According to DFT (r2SCAN), a substitutional Au impurity at the Nb site in AlB2-type niobium diboride (site fraction 1/8) has an electronic density of states near the Fermi level (within about 0.4 eV) of 0.306 states/eV per atom. At the DFT (PBEsol) level, a neutral As-on-Sb antisite (3-fold site) in a sheet of Sb3AsS6 (40-atom cell) (remark: doubtful) shows a valence band maximum below the vacuum level of 5.48 eV. At the LDA+SOC level, a (100)-oriented IrMgGe surface [P4/nmm, tetragonal] (film thickness 12.2 Å) shows a calculated VBM–CBM gap of 0.00 eV. According to DFT (r2SCAN), a (110)-oriented GaRhSb surface [F-43m, cubic] (film thickness 10.8 Å) has an electronic density of states near the Fermi level (within about 0.2 eV) of 0.461 states/eV per atom. At the DFT (LDA) level, MnSrSi [P4/nmm, tetragonal] shows a magnetic moment of 0.67 μ_B/atom. At the MS0 level, a (10-10)-oriented BiNaK2 surface [P63/mmc, hexagonal] (film thickness 4.9 Å) shows a calculated smallest direct gap of 0.366 eV. At the hybrid DFT (HSE06) level, a (100)-oriented Zn2BeMgO4 surface [I-42m, tetragonal] (film thickness 11.0 Å) shows a calculated smallest direct gap of 2.108 eV. According to DFT (r2SCAN), a neutral vacancy on the Y sublattice (site 1 of 2) in Cu4Y3Si2 [C2/m, monoclinic] (supercell size: 27 atoms) has an electronic density of states near the Fermi level (within about 0.4 eV) of 0.445 states/eV per atom. According to hybrid DFT (HSE06), a (010)-oriented cadmium telluride surface [Pbca, orthorhombic] (film thickness 13.8 Å) has an E_vac − E_CBM of 3.70 eV. Experiment gives CdTe (F-43m) an electron affinity of 4.4 eV (approximate value). At the optB88-vdW level, a (10-10)-oriented Ti2TaC3 surface [P-3m1, trigonal] (film thickness 10.7 Å) shows a work function φ of 4.23 eV. At the optB88-vdW level, a neutral Cu vacancy in BaCuZnAl [R3m] (32-atom cell) shows an electronic density of states near the Fermi level (within about 0.4 eV) of 0.578 states/eV per atom. According to DFT (PBEsol), ZnInSiN3 [Cc] has a compression modulus of 178 GPa. According to DFT (r2SCAN), a (101)-oriented zinc(II) selenide surface [P42/mnm, tetragonal] (film thickness 10.4 Å) has a calculated VBM–CBM gap of 2.42 eV. Measurements on bulk ZnSe (phase not stated) find a band gap of 2.7 eV (300 K, direct; zincblende and wurtzite not distinguished). According to DFT (r2SCAN), a substitutional Si impurity at the B site in BaB2VO6 [R-3, rhombohedral] (site fraction 1/8) has a ⟨dNN⟩ (dopant site, 3-fold coordination) of 1.663 Å and a ΔV/V (per-atom volumes) of 3.527 %. At the mBEEF level, a (11-20)-oriented GaPt2Mg surface [P63/mmc, hexagonal] (film thickness 10.6 Å) shows a work function φ of 4.78 eV. According to hybrid DFT (HSE06), a substitutional Na impurity at the Ag site in Ga2AuAgSe4 [I-4, tetragonal] (site fraction 1/5) has a calculated largest Eg near the Fermi energy of 1.031 eV and a calculated electronic gap between occupied and empty levels of 1.031 eV.